{"compound": "CuBaLiF6", "space_group": "P312", "method": "HSE06", "theoretical band gap [eV]": 4.15}
{"compound": "Pd2RuSc3", "space_group": "P4/mmm", "method": "r²SCAN", "per-atom electron population of the occupied Sc(3d) states": 1.8, "band center ε_3d − EF of occupied Sc states [eV]": -2.36, "per-atom electron population of the occupied Ru(4d) states": 7.5, "band center ε_4d − EF of occupied Ru states [eV]": -2.14, "per-atom electron population of the occupied Pd(4d) states": 9.3, "band center ε_4d − EF of occupied Pd states [eV]": -3.72}
{"compound": "CaCdI4", "space_group": "C2/m", "method": "HSE06", "theoretical band gap [eV]": 3.32}
{"compound": "C12H28Br12Cu6N4Pb", "space_group": "R-3", "method": "r2SCAN+rVV10", "bulk modulus B0 [GPa]": 23}
{"compound": "tetragonal Ni12P5", "method": "r²SCAN", "absorptive part of the interband relative permittivity at 3 eV": 10, "absorptive part of the interband relative permittivity at 5 eV": 7.2}
{"compound": "Al2GaFe5", "space_group": "I4/mmm", "method": "r²SCAN", "log-log slope of magnetic moment versus volume": 0.89, "bulk modulus B [GPa]": 113}
{"compound": "diiron nitride", "space_group": "P-1", "method": "r²SCAN", "24 component of the elastic stiffness tensor in Voigt notation [GPa]": -1.7, "25 component of the elastic stiffness tensor in Voigt notation [GPa]": 4.9, "26 component of the elastic stiffness tensor in Voigt notation [GPa]": 7.4, "34 component of the elastic stiffness tensor in Voigt notation [GPa]": -3.7, "35 component of the elastic stiffness tensor in Voigt notation [GPa]": 14.8, "36 component of the elastic stiffness tensor in Voigt notation [GPa]": 1.7}
{"compound": "PuPdKS3", "space_group": "Cmcm", "method": "r²SCAN", "enthalpy of formation [eV atom⁻¹]": -1.41}
{"compound": "BiPbRb", "space_group": "Imm2", "method": "r2SCAN+rVV10", "bandwidth of hyperbolic dispersion [eV]": 0.45, "average interband ε₂ between 800 and 2500 nm": 30}
{"compound": "ZrPTe", "space_group": "Immm", "method": "r²SCAN", "44 component of the elastic stiffness tensor in Voigt notation [GPa]": 34.6, "55 component of the elastic stiffness tensor in Voigt notation [GPa]": 87.7, "66 component of the elastic stiffness tensor in Voigt notation [GPa]": 37.3}
{"compound": "NiRhSi2", "space_group": "P4mm", "method": "r²SCAN", "average net Bader charge per Ni atom [e]": -0.44, "average net Bader charge per Rh atom [e]": -0.96, "average net Bader charge per Si atom [e]": 0.70}
{"compound": "InPtEr", "space_group": "P-62m", "method": "r²SCAN", "density of states at the Fermi level with spin-orbit coupling [per eV per atom]": 0.69}
{"compound": "YCo2Cu", "space_group": "R3m", "method": "r²SCAN", "real relative permittivity (n² − k²) at 633 nm": -1.9, "optical dielectric constant (imaginary part, 633 nm)": 20}
{"compound": "In2CrSbO8", "space_group": "Cmmm", "method": "r2SCAN+U shifted to the HSE06 gap", "theoretical energy difference ΔE (absorption onset minus band gap) [eV]": 0.51, "direct optical absorption onset E_onset at 10 μm⁻¹ [eV]": 2.29, "optical absorption coefficient for vertical transitions at a wavelength of 589 nm [per μm]": 0.54, "ideal solar conversion efficiency of a 0.5 micron thick PV cell without phonon-assisted absorption [%]": 14.6}
{"compound": "low-temperature clinopyroxene VLiSi2O6", "method": "r2SCAN+U", "average net Bader charge per Li atom [e]": 0.92, "average net Bader charge per V atom [e]": 2.01, "average net Bader charge per Si atom [e]": 3.34, "average net Bader charge per O atom [e]": -1.60}
{"compound": "Mg7Ag2", "space_group": "P-3m1", "method": "r²SCAN", "CIE L*": 94, "a*": 0.00, "CIELAB b*": -1, "C*ab": 1}